Calculated properties

[r²SCAN+rVV10] bare W(110), reaction MoF6 → MoF5* + F* at a full inhibitor layer of bis(dimethylamino)dimethylsilane (bound by SiMe2(NMe2)2 → SiC4H12N* + C2H6N*; 1.3 per nm²), 1.48 nm² cell (remark: an unconfirmed saddle; other bonds change too; the inhibitors move aside, over an unknown barrier): Bader charge of the reacting W atom at the transition state = 0.27 e, Bader charge of the reacting Mo atom at the transition state = 1.87 e, Bader charge of the reacting F atom at the transition state = -0.71 e